| compound | space group | method | remark | result |
|---|---|---|---|---|
| CaCr4C4 | I4/m | r2SCAN | - | permittivity at 633 nm (ε1) 4.4; permittivity at 633 nm (ε2) 17 |
| GdY2Mg3Pd2Ag | Amm2 | r2SCAN | - | states at the Fermi level 0.74 per eV per atom |
| Sr2LaSi6 | P6/mmm | r2SCAN | elastically unstable | density 3.98 g/cm³ |
| PtF4 | Fdd2 | r2SCAN | - | bulk modulus 42 GPa |
| Zr4AlSi | I422 | r2SCAN | - | field gradient Vzz (Zr) 7.50 ×10²¹ V/m²; field gradient's asymmetry (Zr) 0.49; quadrupole coupling size (Zr) 31.9 MHz; highest NQR line (Zr) 9.17 MHz; field gradient Vzz (Al) 2.82 ×10²¹ V/m²; field gradient's asymmetry (Al) 0.00 |
| NiNb2O6 | C2/m | r²SCAN+U shifted to the HSE06 gap | - | onset of direct absorption at 1 per μm 3.44 eV; calculated onset above band gap 0.40 eV; onset of direct absorption at 10 per μm 3.88 eV; direct absorption at 589 nm 0.00 per μm; efficiency of an ideal solar cell 0.5 μm thick by direct absorption 1.3 % |
| Ho2Ni3B6 | Cmmm | r2SCAN | - | elastic constant (C11) 368 GPa; elastic constant (C12) 119 GPa; elastic constant (C13) 113 GPa; elastic constant (C22) 428 GPa; elastic constant (C23) 92.9 GPa; elastic constant (C33) 363 GPa |
| Y3RuO7 | C2221 | r2SCAN | - | mean Bader basin volume (Y) 12.3 Å³; mean Bader basin volume (Ru) 10.0 Å³; mean Bader basin volume (O) 13.6 Å³ |